Calculated properties

| Formula | Space group | Method | Magnetic moment per atom [μB/atom] |
|---|---|---|---|
| Cu5Sn2Te7 | C2 | r²SCAN+rVV10 | 0.00 |
| K<sub>3</sub>Se<sub>5</sub> | P1 | r²SCAN+rVV10 | 0.00 |
| LiMg<sub>6</sub>Cu | I4/mmm | DFT (r2SCAN) | 0.00 |
| CaHf4Se8 | R-3m | r²SCAN+rVV10 | 0.00 |
| Ti3NbC2 | R-3m | DFT (r2SCAN) | 0.00 |
| Ca3BN3 | P4/mmm | r²SCAN+rVV10 | 0.00 |
| Ag40TiSi7O32 | Cm | r²SCANh | 0.00 |
| La<sub>3</sub>As<sub>4</sub> | I-43d | DFT (r2SCAN) | 0.00 |
| SrCdSbH | P3m1 | r²SCAN+rVV10 | 0.00 |
| Lu2Ni2GaGe3 | Amm2 | DFT-PBEsol | 0.00 |
| Si3C | P-4m2 | r²SCAN+rVV10 | 0.00 |
| PdGe<sub>64</sub> | R-3m | revTPSS | 0.00 |
| MnSn2Te4 | R-3m | r²SCAN+rVV10 | 0.00 |
| Bi<sub>8</sub>HgGe<sub>7</sub>Se<sub>20</sub> | P3m1 | DFT (LDA) | 0.00 |
| Hf<sub>3</sub>CuSi<sub>3</sub> | C2/m | DFT (r2SCAN) | 0.00 |
| Y<sub>5</sub>Ti<sub>3</sub>N<sub>8</sub> | R-3m | DFT (r2SCAN) | 0.00 |
| CuNbO<sub>3</sub> | R3c | HSEsol | 0.00 |
| Th2Zn17 | R-3m | DFT (r2SCAN) | 0.00 |
| TaRhP | Pnma | r²SCAN+rVV10 | 0.00 |
| CdAlCl4 | P-1 | r²SCAN+rVV10 | 0.00 |
| Zr<sub>3</sub>Pd<sub>12</sub>Hg | P4/mmm | DFT (r2SCAN) | 0.00 |
| ZrNiHg | Cmcm | DFT (r2SCAN) | 0.00 |
| calcium nitride chloride | R-3m | hybrid DFT (HSE06) | 0.00 |
| AgCdAsO<sub>4</sub> | Fdd2 | DFT (r2SCAN) | 0.00 |